When AuSbS2 (P21/c) is calculated with r²SCAN, the net magnetic moment μ is 0.0 Bohr magnetons per atom.

We ran Boltzmann equation in PET-MAD, on a structure that the potential relaxed and DFT didn't on cesium copper oxide (CsCu3O2) (P-3m1) (temperature: 300) and found that its proportion of lattice thermal conductivity due to interband phonon tunnelling at 300 K (Boltzmann transport, machine-learned interatomic potential) is 11.00 %, its proportion of heat-carrying phonon scattering due to 4-phonon interactions at 300 K (Peierls-Boltzmann equation, machine-learning force field) is 18.6 %, its MFP below which phonons contribute 50% of κ_lat at 300 K (ML potential, BTE) is 3.2 nm, its κ_ph(300 K) along a from Boltzmann transport with a machine-learned force field is 1.49 W m-1 K-1, its MLIP-based phonon thermal conductivity in the b direction at 300 K from Boltzmann transport theory is 1.49 W m-1 K-1 and its c-axis κ_lat at 300 K from Boltzmann transport with a machine-learned force field is 0.58 W m-1 K-1.

We ran r²SCAN on Ga4Al (I4/m) and found that its crystal density is 5.86 g cm⁻³, its ΔE vs. competing phases is 135 meV/atom, its cohesive energy (E_coh) is 2.85 eV/atom and its DOS(E_F) is 0.37 per eV per atom.

When cesium rubidium potassium antimonide (CsRbKSb) (F-43m) is calculated with r2SCAN+rVV10, the crystal density is 3.85 g cm⁻³, the ΔE vs. competing phases is 2 meV/atom and the cohesive energy (E_coh) is 1.91 eV/atom.